{"compound": "bare Ru(0001) slab", "system": "reaction AlH3(NMe3) → AlH2(NMe3)* + H* (AlH3(NMe3) = trihydrido(trimethylamine)aluminium) at a full inhibitor layer of aniline (bound by aniline → C6H6N* + ½ H2; 1.9 per nm²), in-plane cell area 1.57 nm²", "method": "r2SCAN+rVV10", "reacting Al-H distance at the transition state [Å]": 2.38, "reacting H-Ru distance at the transition state [Å]": 1.69}